Crystal & Space group & System & Functional & Remark & ΔE$_{sub}$ [eV] \\
\hline
Fe3Al2Si3 & P-1 & Ta substituting for Fe (12-fold site), 1 in 12 & vdW-DF & doubtful: it includes the strain energy of another functional's geometry & 2.45 \\
HfNi$_{4}$Al$_{3}$ & R$\bar{3}$m & Ge atom occupying an Al lattice site ($\mathrm{Ge_{Al}}$) (8-fold site), 1 in 12 & DFT-LDA & doubtful: it includes the strain energy of another functional's geometry & 1.17 \\
AgBiSBr2 & Cmcm & Cl substituting for S, 1 in 6 & rVV10 & - & 0.03 \\
A15 Mo$_{3}$Al & - & Sn atom occupying an Al lattice site ($\mathrm{Sn_{Al}}$), 1 in 8 & r2SCAN-L & doubtful: it includes the strain energy of another functional's geometry & 1.32 \\
RuCoCuAl & F-43m & Ag substituting for Ru, 1 in 8 & DFT (PBEsol) & - & 0.13 \\
In2S2Se & C2/c & Pb substituting for In, 1 in 12 & MACE-MPA-0 (machine-learned potential) & - & 0.79 \\
CaB$_{2}$GeO$_{6}$ & R$\bar{3}$ & Cr atom occupying a Ge lattice site ($\mathrm{Cr_{Ge}}$), 1 in 4 & MS-PBEl & doubtful: it includes the strain energy of another functional's geometry & -0.28 \\
Ti$_{2}$Rh & I4/mmm & Na atom occupying a Ti lattice site ($\mathrm{Na_{Ti}}$), 1 in 18 & PET-MAD-S 1.6 (machine-learned potential) & - & 2.75 \\